First-principles data

* Ta4WC5 in Immm: RPBE (remark: doubtful: it includes the strain energy of another functional's geometry) enthalpy of formation -0.45 eV atom⁻¹